Simulation summary

Sc15VRu8OsPt7 (space group Cm), element: V by r2SCAN, harmonic => square root of the one-axis MSD of vanadium atoms at 298 K calculated with the r²SCAN functional 0.075 angstrom